Calculated properties

compound & system & theory & remark & quadrupole coupling C_Q of ¹¹⁵In [MHz] \\
\hline
amorphous InGaZnO4 of low density (5.53 g/cm³) & In atom (bonded to 6 O; 3.56 Å from the defect) at an O vacancy holding one H (charge +1; as H on metal; the missing O was bonded to 1 In, 1 Ga and 1 Zn; nearest metals Zn at 1.9 Å, In at 2.1 Å, Ga at 2.7 Å, Zn at 3.4 Å and Zn at 3.4 Å) & LAK on r2SCAN geometries & such values missed their lab check, which had only other elements; a learned potential made the glass; includes a lasting rearrangement of the glass; the sign means little, as η is near 1 & -191 \\